Computed values

Compound  Symmetry  Case  measured  Functional  Electron effective mass m* [m₀]
Na2HgF4  Fd-3m  -  -  r2SCAN+rVV10  0.68
NaPtAsSeS  No. 4  -  -  r2SCAN, over all directions  0.57
Be₇Si₁₁C₄N₁₄  No. 26  -  -  r2SCAN  0.62
K₂Ba₃Hf₂O₅ClF₅  No. 129  -  -  r2SCAN+rVV10  0.55
LiMg₂AlS₄  No. 31  -  -  r2SCAN, without spin-orbit coupling, over all directions  0.32
Ga₂Ge₂O₇  No. 10  -  -  HSE06 with spin-orbit coupling where it matters, over all directions  0.28
Y₂AuAlO₅  No. 187  -  -  r2SCAN, without spin-orbit coupling, over all directions  0.52
B1 BaO  -  -  BaO (phase not stated): electron mass = 0.59 m_e (600 K, Hall mobility)  r2SCAN, without spin-orbit coupling, over all directions  0.51
CuMgBeAlS₄  No. 14  -  -  r2SCAN, without spin-orbit coupling, over all directions  0.59
LiBiTiO₄  No. 13  -  -  r2SCAN+rVV10  1.03
InAl2As3  Cmc21  -  -  r2SCAN, without spin-orbit coupling, over all directions  0.19
CaMg2Mn2(CN2)5  P-1  -  -  r2SCAN+rVV10  2.15
Pb₂HfSnO₆  No. 146  -  -  r2SCAN  0.39
BaMg3Ga2Ge2O10Cl2  P-1  carriers: electrons  -  HSE06 with spin-orbit coupling where it matters, over all directions  0.37
Mg2ZnS3  Cmc21  -  -  r2SCAN, without spin-orbit coupling, over all directions  0.27
CdBeSe₂  No. 122  -  -  r2SCAN+rVV10, without spin-orbit coupling, over all directions  0.20